DFT results

At the DFT-HSE06 level, MnCoP6 (C2/m) shows an electronic density of states near the Fermi level (within about 0.4 eV) of 0.058 states/eV per atom, a degree of spin polarisation around EF of -79.31 % and a maximum local spin moment of 2.177 μ_B.

At the DFT-HSE06 level, AlAu2Y3 (P4/mmm) shows an electronic density of states near the Fermi level (within about 0.4 eV) of 0.425 states/eV per atom, an arithmetic mean of the Voigt and Reuss shear moduli of 37.86 GPa, a Hill Young's modulus EH of 97.85 GPa, a C11 of 117.1 GPa, a C12 of 57.68 GPa and a C13 of 60.19 GPa.

At the DFT-PBEsol level, a Sc_Ti center in TiZr2Si2 (P4/mbm) (site fraction 1/6) shows an electronic density of states near the Fermi level (within about 0.4 eV) of 0.839 states/eV per atom.

According to GFN1-xTB (tight binding), a neutral Cu_i center in Si11C (P-4m2) (48-atom simulation cell) has an electronic density of states near the Fermi level (within about 0.4 eV) of 0.194 states/eV per atom.

At the HSE12s level, Ge substituting for In in HfCoPtIn (R3m) (1 in 8) shows an electronic density of states near the Fermi level (within about 0.4 eV) of 0.115 states/eV per atom, a total magnetic moment per cell of 0.005 μ_B and a maximum local spin moment of 1.954 μ_B.

According to BEEF-vdW, La2Ni3IrSn4 (P-4m2) has an electronic density of states near the Fermi level (within about 0.4 eV) of 0.678 states/eV per atom.

At the DFT-PBEsol level, Ga5Rh2 (C2/c) shows an electronic density of states near the Fermi level (within about 0.4 eV) of 0.237 states/eV per atom, an arithmetic mean of the Voigt and Reuss shear moduli of 57.60 GPa, a Hill Young's modulus EH of 148.7 GPa, a ν (Hill average) of 0.290, a longitudinal sound speed in the polycrystalline material of 4.812 km s⁻¹ and a transverse wave speed cT in a polycrystalline solid of 2.615 km s⁻¹.

According to r2SCAN+D3(BJ)+SOC, a Ta_Ca center (16-fold site) in Ga9Pt2Ca3 (C2/m) (site fraction 1/6) has an electronic density of states near the Fermi level (within about 0.4 eV) of 0.290 states/eV per atom.

According to r2SCAN+SOC, Al6Pd4Ca (P-6m2) has an electronic density of states near the Fermi level (within about 0.4 eV) of 0.327 states/eV per atom.

At the DFT-HSE06 level, a neutral In_Ba center (18-fold site) in In5Ba3 (P6_3/mmc) (32-atom simulation cell) shows an electronic density of states near the Fermi level (within about 0.4 eV) of 0.459 states/eV per atom.

At the rVV10 level, a Sb_Se center (site 2 of 3) in Nb2PdSe6 (C2/m) (site fraction 1/30) shows an electronic density of states near the Fermi level (within about 0.4 eV) of 0.294 states/eV per atom.

According to DFT-HSE06, a Hf_Al center in C11b AlCr2 (I4/mmm) (site fraction 1/9) has an electronic density of states near the Fermi level (within about 0.4 eV) of 0.459 states/eV per atom.

At the TM level, W substituting for Hf in ScHfPd4Ga2 (P-6m2) (1 in 4) shows an electronic density of states near the Fermi level (within about 0.4 eV) of 0.551 states/eV per atom.

According to vdW-DF2, As substituting for Ni in L10 NiPt (P4/mmm) (25% As) has an electronic density of states near the Fermi level (within about 0.4 eV) of 1.134 states/eV per atom, a degree of spin polarisation around EF of -30.35 %, a total magnetic moment per cell of 2.38 μ_B and a maximum local spin moment of 0.576 μ_B.

According to WC, La substituting for Ca in CaRhAl5 (P4/mmm) (1 in 4) has an electronic density of states near the Fermi level (within about 0.4 eV) of 0.324 states/eV per atom.

At the DFT (LDA) level, In substituting for Zn (site 1 of 2) in CrZn6 (I4/mmm) (1 in 24) shows an electronic density of states near the Fermi level (within about 0.4 eV) of 0.540 states/eV per atom, a degree of spin polarisation around EF of -6.80 %, a total magnetic moment per cell of 0.395 μ_B and a maximum local spin moment of 0.624 μ_B.

At the DFT-HSE06 level, a Pt_Ge center in NbGe2 (P3_212) (site fraction 1/18) shows an electronic density of states near the Fermi level (within about 0.4 eV) of 0.289 states/eV per atom.

At the vdW-DF3-opt2 level, a neutral Ti_Sc center in Pd2TiSc (P4/mmm) (32-atom simulation cell) shows an electronic density of states near the Fermi level (within about 0.4 eV) of 1.209 states/eV per atom.

At the DFT-PBEsol level, Ru2MoTi3 (P4/mmm) shows an electronic density of states near the Fermi level (within about 0.4 eV) of 0.670 states/eV per atom.

According to DFT-r2SCAN, a neutral Vac_Ir center in PtIr (P4/nmm) (32-atom simulation cell) has an electronic density of states near the Fermi level (within about 0.4 eV) of 1.030 states/eV per atom.

At the OFR2 level, InCrHf2 (P4/mmm) shows an electronic density of states near the Fermi level (within about 0.4 eV) of 0.698 states/eV per atom.

At the DFT-r2SCAN level, a neutral In-on-Pd antisite (site 3 of 3) in Ca2Pd4InSb3 (P-4m2) (30-atom cell) shows an electronic density of states near the Fermi level (within about 0.4 eV) of 0.429 states/eV per atom.

At the DFT-HSE06 level, HfCr2 (Fd-3m) shows an electronic density of states near the Fermi level (within about 0.4 eV) of 0.460 states/eV per atom.

At the DFT-PBEsol level, a neutral Va_W center (site 3 of 3) in Mo2W4VTa (P-4m2) (32-atom simulation cell) shows an electronic density of states near the Fermi level (within about 0.4 eV) of 0.609 states/eV per atom.

At the DFT (LDA) level, a Nb_Ta center in IrTa (P4/mmm) (x_Nb = 25%) shows an electronic density of states near the Fermi level (within about 0.4 eV) of 0.751 states/eV per atom.

At the r2SCAN+rVV10 level, a neutral Vac_Ta center in Ta2ZrK3O9 (P-3m1) (30-atom simulation cell) shows an electronic density of states near the Fermi level (within about 0.4 eV) of 0.342 states/eV per atom.

According to PBEsol+U, cubic ZrC has an electronic density of states near the Fermi level (within about 0.4 eV) of 0.158 states/eV per atom.

At the DFT-PBEsol level, Bi substituting for Te (site 1 of 3) in a sheet of V2Te3 (8.33% Bi) shows an electronic density of states near the Fermi level (within about 0.4 eV) of 0.619 states/eV per atom.

At the SG4 level, Co4SrGe6 (I-42m) shows an electronic density of states near the Fermi level (within about 0.4 eV) of 0.434 states/eV per atom.

At the BEEF-vdW level, Ni5Ir (P-62m) shows an electronic density of states near the Fermi level (within about 0.4 eV) of 1.464 states/eV per atom, a degree of spin polarisation around EF of -49.99 % and a maximum local spin moment of 0.806 μ_B.

At the rVV10 level, Ti substituting for V in 1T-VS2 (P-3m1) (1 in 9) shows an electronic density of states near the Fermi level (within about 0.4 eV) of 0.597 states/eV per atom, a degree of spin polarisation around EF of 20.08 %, a total magnetic moment per cell of 5.631 μ_B and a maximum local spin moment of 0.690 μ_B.

At the DFT-r2SCAN level, a B_C center in GaMo2C MAX phase (site fraction 1/8) shows an electronic density of states near the Fermi level (within about 0.4 eV) of 0.540 states/eV per atom.